Computed values

compound; symmetry; theory; remark; result
Mn4Ti2Ge3C3; C2/c; DFT-r2SCAN; -; "states at the Fermi level per eV per atom of its element (Ti 3d) 0.45; states at the Fermi level per eV per atom of its element (Mn 3d) 0.39; states at the Fermi level per eV per atom of its element (Ge 4s) 0.030; states at the Fermi level per eV per atom of its element (Ge 4p) 0.14; states at the Fermi level per eV per atom of its element (C 2p) 0.072"
Ag2TeSeS2; Cc; r2SCAN+rVV10; -; "electrons per atom (filled shells, Ag 4d) 9.8; band centre from the valence band top (filled shells, Ag 4d) -3.26 eV; electrons per atom (filled shells, Te 5s) 1.8; band centre from the valence band top (filled shells, Te 5s) -12.21 eV; electrons per atom (filled shells, Te 5p) 3.2; electrons per atom (filled shells, Se 4p) 4.6"
cobalt tantalum oxide Co2Ta2O7; C2/m; r2SCAN+U; -; distance to the next valence band of its spin 0.06 eV
intermetallic La2IrGa7; P-4m2; DFT-r2SCAN; -; "field gradient Vzz (La) -3.31 ×10²¹ V/m²; field gradient's asymmetry (La) 0.05; quadrupole coupling size (La) 16.5 MHz; highest NQR line (La) 3.54 MHz"
ordered HfNiSn0.5Ge0.5; Pm; DFT-r2SCAN; -; energy of formation -0.72 eV/atom
intermetallic NbMo4Ir5; P4/mmm; DFT-r2SCAN; -; "permittivity at 633 nm (ε1) 3.0; permittivity at 633 nm (ε2) 34"
intermetallic HfZr8Co2; P-1; DFT-r2SCAN; -; "nearest neighbours (Hf–Co) 2.52 Å; nearest neighbours (Zr–Co) 2.55 Å"
olivine MnPO4; -; DFT-HSE06; -; sizes of the largest moments within atomic spheres (Mn) 3.29 μB
intermetallic Ca2Co; I4/mmm; DFT-r2SCAN; -; "electrons per atom (filled shells, Co 3d) 8.0; band centre from the Fermi level (filled shells, Co 3d) -1.33 eV"
calcium germanide Ca7Ge6; Pnma; DFT-r2SCAN; -; net moment 0.04 μB/atom
rubidium gadolinium fluoride Rb2GdF6; P-62m; DFT-r2SCAN; -; site moments (Gd) 6.87 μB
intermetallic Sc2NbRh5; Pbam; DFT-r2SCAN; -; "mean Bader charge (Sc) 1.59 e; mean Bader charge (Nb) 1.36 e; mean Bader charge (Rh) -0.91 e"
Bi2MgFeO6; R3; r2SCAN+U; -; "electrons per atom (filled shells, O 2p) 5.1; band centre from the valence band top (filled shells, O 2p) -2.86 eV"
Mn3SiC; Cmcm; DFT-r2SCAN; -; "field gradient Vzz (Si) 2.78 ×10²¹ V/m²; field gradient's asymmetry (Si) 0.63; field gradient Vzz (C) -0.69 ×10²¹ V/m²; field gradient's asymmetry (C) 0.44"
ZnSrB2O5; C2; DFT-r2SCAN; -; "field gradient Vzz (Sr) 5.04 ×10²¹ V/m²; field gradient's asymmetry (Sr) 0.73; quadrupole coupling size (Sr) 37.2 MHz; highest NQR line (Sr) 5.92 MHz; field gradient Vzz (Zn) 10.7 ×10²¹ V/m²; field gradient's asymmetry (Zn) 0.16"
intermetallic V4Al41; F-43m; DFT-r2SCAN; metallic, and in good metals electrons carry most of the heat; "bulk over shear modulus 1.90; longitudinal sound speed 7.45 km/s; transverse sound speed 4.14 km/s; mean sound speed 4.62 km/s; Debye temperature 541 K; minimum lattice thermal conductivity 1.4 W/(m K)"
intermetallic Pd2Pt3Au; C2/m; DFT-r2SCAN; -; "electrons per atom (filled shells, Pd 4d) 9.3; band centre from the Fermi level (filled shells, Pd 4d) -2.42 eV; electrons per atom (filled shells, Pt 5d) 8.9; band centre from the Fermi level (filled shells, Pt 5d) -3.14 eV; electrons per atom (filled shells, Au 5d) 9.7; band centre from the Fermi level (filled shells, Au 5d) -4.14 eV"
intermetallic La2CoNi2; C2/m; DFT-r2SCAN; -; largest spin moment within a sphere 1.52 μB
silver titanium telluride AgTi2Te4; P2/m; r2SCAN+rVV10; -; "states at the Fermi level per eV per atom of its element (Ag 4d) 0.047; states at the Fermi level per eV per atom of its element (Ti 3d) 1.35; states at the Fermi level per eV per atom of its element (Te 5s) 0.011; states at the Fermi level per eV per atom of its element (Te 5p) 0.15"
SrSnSb2; I4/mcm; r2SCAN+rVV10; -; "mean Bader charge (Sr) 1.39 e; mean Bader charge (Sn) 0.31 e; mean Bader charge (Sb) -0.85 e"
intermetallic Ni2PdPt8; C2/m; DFT-r2SCAN; -; "site moments (Ni) 1.13 μB; site moments (Pd) 0.18 μB"
intermetallic TiRh5Al4; P4/mmm; DFT-r2SCAN; -; "states at the Fermi level per eV per atom of its element (Ti 3d) 1.19; states at the Fermi level per eV per atom of its element (Rh 4d) 0.31; states at the Fermi level per eV per atom of its element (Al 3p) 0.11"
barium cerium protactinium phosphide Ba2CePaP4; P2/m; r2SCAN+rVV10; -; "resistivity times mean free path along worst axis 123 ×10⁻¹⁶ Ω m²; spin polarisation of current -17 %"
L12 LaTl3; Pm-3m; DFT-r2SCAN; -; "interband ε2 (0.5 eV) 96; interband ε2 (0.75 eV) 50; interband ε2 (1 eV) 41; interband ε2 (1.25 eV) 33; interband ε2 (1.5 eV) 27; interband ε2 (2 eV) 14"
layered perovskite RuSr2O4; -; DFT-r2SCAN; -; "permittivity at 633 nm (ε1) 4.8; permittivity at 633 nm (ε2) 0.16"
intermetallic Sc4NiPd2Ag; R-3m; DFT-r2SCAN; -; bulk modulus 110 GPa
CsAsBrF3; P-1; r2SCAN + spin-orbit coupling; -; "valence spin splitting 0.00 meV; valence spin splitting coefficient α 0.00 eV Å; conduction spin splitting 0.00 meV; conduction spin splitting coefficient α 0.00 eV Å"
KYbN4H8; C2/c; DFT-r2SCAN; -; "energy above hull 0.0 meV/atom; cohesive energy 3.47 eV/atom; density 3.06 g/cm³; formation energy with spin-orbit coupling -0.565 eV/atom"
C8H8OS; P21/c; r2SCAN+rVV10; -; "nearest neighbours (C–H) 1.08 Å; nearest neighbours (C–O) 1.25 Å; nearest neighbours (C–C) 1.37 Å; nearest neighbours (C–S) 1.74 Å"
C14H14Cl2Sn; C2/c; DFT-r2SCAN; -; r2SCAN gap without the coupling 3.10 eV
rubidium europium tungsten oxide RbEuW2O8; C2/c; DFT-r2SCAN; -; "energy above hull 0.0 meV/atom; cohesive energy 6.08 eV/atom; density 7.38 g/cm³; formation energy with spin-orbit coupling -2.614 eV/atom"
intermetallic MgFeRh; P4/nmm; DFT-r2SCAN; -; "elastic constant (C11) 203 GPa; elastic constant (C12) 58.4 GPa; elastic constant (C13) 66.2 GPa; elastic constant (C33) 105 GPa; elastic constant (C44) 81.1 GPa; elastic constant (C66) 82.3 GPa"